compound	symmetry	case	method	result	experiment
SrLa2Sn3O9	P-3m1	under 5 GPa pressure	DFT-PBEsol	a 5.797 angstrom; length of lattice vector c 7.109 angstrom; D_calc 6.947 g/cm3; average nearest-neighbor distance ⟨dNN⟩ 2.184 angstrom; min. O–1NN distance 2.023 angstrom; largest O–ligand distance in the first coordination shell 2.075 angstrom	-
VTaC2	P4/mmm	-	DFT-PBEsol	a 3.056 angstrom; length of lattice vector c 4.303 angstrom; D_calc 10.57 g/cm3; average nearest-neighbor distance ⟨dNN⟩ 2.152 angstrom	-
TaTiRu2Co2	Imm2	biaxially strained by -1.5% in the (010) plane	DFT-r2SCAN	a 4.697 angstrom; unit-cell edge length b 5.055 angstrom; length of lattice vector c 6.814 angstrom; D_calc 11.27 g/cm3; average nearest-neighbor distance ⟨dNN⟩ 2.505 angstrom; min. Ru–1NN distance 2.411 angstrom	-
InGaPSb	R3m	-	DFT-PBE	a 4.286 angstrom; length of lattice vector c 21.43 angstrom; D_calc 4.929 g/cm3; average nearest-neighbor distance ⟨dNN⟩ 2.594 angstrom; min. P–1NN distance 2.559 angstrom; largest P–ligand distance in the first coordination shell 2.568 angstrom	-
GdNi9Pb2	P4/mbm	-	PBE+U	a 8.286 angstrom; length of lattice vector c 4.974 angstrom	-
GeSiN2O	Cc	biaxially strained by -3% in the (001) plane	DFT-PBE	a 8.934 angstrom; unit-cell edge length b 5.514 angstrom; length of lattice vector c 5.056 angstrom; D_calc 3.860 g/cm3; average nearest-neighbor distance ⟨dNN⟩ 1.698 angstrom; min. O–1NN distance 1.631 angstrom	-
MnBi2P2I2	R-3m	-	rev-vdW-DF2	a 4.048 angstrom; length of lattice vector c 40.95 angstrom; D_calc 6.762 g/cm3; average nearest-neighbor distance ⟨dNN⟩ 2.886 angstrom; min. P–1NN distance 2.685 angstrom; largest P–ligand distance in the first coordination shell 2.838 angstrom	-
hexagonal diamond Si	P63/mmc	-	DFT-PBE	a 3.856 angstrom; length of lattice vector c 6.371 angstrom; D_calc 2.275 g/cm3; average nearest-neighbor distance ⟨dNN⟩ 2.366 angstrom	a = 3.8, c = 6.28 Å (δ-Si, α-La type, decompressed from β-Si); Si (α): density = 2.33 g/cm³ (298 K)
MnFePtNi5	Immm	+1% uniaxial strain along [001]	DFT-PBEsol	a 5.047 angstrom; unit-cell edge length b 5.047 angstrom; length of lattice vector c 7.211 angstrom; D_calc 10.84 g/cm3; average nearest-neighbor distance ⟨dNN⟩ 2.523 angstrom; min. Ni–1NN distance 2.523 angstrom	-
NaLi2F3	P2/m	+0.5% biaxial strain in the (010) plane	DFT-PBEsol	a 5.244 angstrom; unit-cell edge length b 2.990 angstrom; length of lattice vector c 7.416 angstrom; D_calc 2.681 g/cm3; average nearest-neighbor distance ⟨dNN⟩ 2.094 angstrom; min. Na–1NN distance 2.167 angstrom	-
VWC	Pmn21	uniaxial [100] strain of -1.6%	DFT-PBE	a 2.912 angstrom; unit-cell edge length b 5.186 angstrom; length of lattice vector c 4.643 angstrom; D_calc 11.69 g/cm3; average nearest-neighbor distance ⟨dNN⟩ 2.037 angstrom; min. V–1NN distance 2.003 angstrom	-
B2 YRh	-	under 4 GPa pressure	DFT-PBE	a 3.394 angstrom; D_calc 8.148 g/cm3; average nearest-neighbor distance ⟨dNN⟩ 2.939 angstrom	YRh (CsCl type, Pm-3m) at ambient pressure: a = 3.41 Å (298 K)